crystal, symmetry, functional, calculated band gap [eV]
Cu₁₃MnSn₃S₁₆, P4̄3n, HSE06 hybrid DFT, 0.00
YTi₆Sn₄, R3̄m, r2SCAN meta-GGA, 0.00
BaCoRhO₆, P1, HSE06 hybrid DFT, 1.41
C₂₇H₄₁NO₈S, P1, HSE06 hybrid DFT, 4.48
Sr₂ZnSnS₅, Cmc2₁, r2SCAN meta-GGA, 0.96
AuBrF, Imma, HSE06 hybrid DFT, 0.00
RbCuPu2Se4, Cmcm, HSE06 hybrid DFT, 1.39
CoVBr6, C2/m, HSE06 hybrid DFT, 1.47